{"formula": "α-cristobalite SiO2(101) with 4.9 Si-CH3 per nm²", "case": "etch step (*O)3Si(CH3) + HCl(g) → (*O)3SiCl + CH4(g) (HCl replacing CH3), simulation cell of 1.63 nm²", "xc": "RPBE//r2SCAN+rVV10", "remark": "r2SCAN+rVV10 missed its lab check on barriers", "ΔE‡ relative to the adsorbed reactants [eV]": 2.13, "barrier height relative to the separated reactants [eV]": 2.16, "Ea,rev (from adsorbed products) [eV]": 3.16, "effective activation energy Ea,eff (largest rise from any state to any subsequent state, desorption included) [eV]": 2.16}
{"formula": "β-Si₃N₄(0001) bearing 6.0 NH₂ groups and 6.0 NH groups per nm²", "case": "reaction N-H* + WF6 → N-WF5* + HF (first ligand exchange), A = 1.50 nm² per surface cell", "xc": "RPBE//r2SCAN+rVV10", "remark": "r2SCAN+rVV10 missed its lab check on barriers; other bonds change too", "forward reaction barrier from the adsorbed state [eV]": 0.87, "transition state energy with respect to the isolated reactants [eV]": 1.18, "Ea,rev (from adsorbed products) [eV]": 0.69, "Ea,overall incl. desorption (largest energy increase from any state to a later one) [eV]": 1.18}